First-principles data

Ba3CaH8 [Pm-3m]
functional: PBE
remark: without LO-TO splitting
highest zone-center phonon frequency: 961 cm⁻¹